[LAK on r2SCAN geometries] a-InGaZnO₄ (cooling rate 3 K/ps), O atom (bonded to 1 In and 2 Ga; 3.10 Å from the defect) at an O vacancy (charge +2; the missing O was bonded to 1 In, 1 Ga and 1 Zn; nearest metals Zn at 2.3 Å, Zn at 2.8 Å, Ga at 3.0 Å, Ga at 3.0 Å and In at 3.2 Å) (remark: such values missed their lab check; a learned potential made the glass): electric quadrupole coupling constant C_Q of the O-17 nucleus = 4.76 MHz